According to PBEsol, a (0 1 0)-oriented surface of CaMg5Sn6 in C2/m (14.3 Å film) has a surface energy σ of 0.59 J/m².
At the rVV10 level, YTeBr in Pmmn shows a minimum optical phonon frequency ω_min at the Γ point (imaginary modes negative) of 46.52 cm⁻¹.
At the SCAN+rVV10 level, the (010) surface of YbF3 in Pnma (16.9 Å film) shows a surface energy σ of 0.81 J/m².
At the HSE06 level, Y2GaTe in Cmcm (remark: doubtful: it includes the strain energy of another functional's geometry) shows a formation enthalpy of -1.21 eV/atom.
According to r2SCAN+D3(BJ), a neutral vacant Mg site (Vac_{Mg}) (site 2 of 4) in Mg9In2Sn in P4/mmm (24-atom cell) has an average DOS within approximately ±0.4 eV of the Fermi level of 0.387 states/eV per atom.
At the PBEsol level, a (1 0 0)-oriented surface of Cu3InSe4 in I-42m (5.6 Å film) shows an electron affinity χ of 4.30 eV.
At the PBEsol level, BaPb2Br3I3 in P-6 shows a volume of 32.4 A^3/atom.
At the r²SCAN level, Zr2In in C2/m shows a formation enthalpy of -0.31 eV/atom.